Computed values

Heusler TiCu2Al; optB88-vdW; formation energy per atom -0.3 eV per atom
MoCu2 in R-3m, no. 166; DFT-r2SCAN; formation energy per atom 0.3 eV per atom
M'-LuTaO4 in P2/c; DFT (LDA) (remark: doubtful: it includes the strain energy of another functional's geometry); formation energy per atom -3.6 eV per atom
Ti3VSi2 in Cmmm, no. 65; MS1 (remark: doubtful: it includes the strain energy of another functional's geometry); formation energy per atom -0.5 eV per atom
In4AlN5 in R3m; DFT-r2SCAN; formation energy per atom -0.3 eV per atom
Zn4Te3Se in P-43m, no. 215; DFT-r2SCAN; formation energy per atom -0.6 eV per atom
MgZn3S4 in Pm, no. 6; PBEsol+D3(BJ); formation energy per atom -1.0 eV per atom
Na2H6GeO6 in R-3, no. 148; RPA@r2SCAN (remark: doubtful: it includes the strain energy of another functional's geometry); formation energy per atom -1.4 eV per atom
NaLiTa2S4 in P-3m1, no. 164; DFT-HSE06; formation energy per atom -1.4 eV per atom
Ta3Pd2 in I4/mmm, no. 139; SevenNet-0 (machine-learned potential); formation energy per atom -0.3 eV per atom
KInS2 in P3m1; rSCAN (remark: doubtful: it includes the strain energy of another functional's geometry); formation energy per atom -1.0 eV per atom
CsY2TlTe4 in P-6m2, no. 187; DFT (LDA); formation energy per atom -1.3 eV per atom
LaRu2Ga3 in P6/mmm, no. 191; PET-MAD-S 1.6 (machine-learned potential); formation energy per atom -0.5 eV per atom
Hf2Mo2CN3 in P4/mmm; DFT (LDA) (remark: doubtful: it includes the strain energy of another functional's geometry); formation energy per atom -1.2 eV per atom
MgBi2O4 in C2/m, no. 12; DFT-PBEsol; formation energy per atom -1.6 eV per atom
NbV3O10 in Pm, no. 6; r2SCAN+D3(BJ); formation energy per atom -2.5 eV per atom
As2OSe2 in P21, no. 4; PBEsol+D3(BJ) (remark: doubtful: this method may have relaxed the cell to another structure than the given one); formation energy per atom -0.4 eV per atom
Nb2TaIr in P42/mmc, no. 131; r2SCAN+rVV10+SOC; formation energy per atom -0.5 eV per atom
BeZn3SeTe3 in Pmm2, no. 25; PET-OMat-S (machine-learned potential); formation energy per atom -0.5 eV per atom
Ca2Cu2PAs in P-6m2, no. 187; DFT-PBEsol; formation energy per atom -0.9 eV per atom
W2CSi in Pmc21, no. 26; DFT-PBEsol; formation energy per atom 0.1 eV per atom
BaCdGaGe2 in I-4m2, no. 119; DFT-PBEsol; formation energy per atom -0.4 eV per atom
Zr2Al3Ge in Pmm2, no. 25; N12; formation energy per atom -0.5 eV per atom
YV2Ga2 in I4/mmm, no. 139; DFT (LDA); formation energy per atom -0.3 eV per atom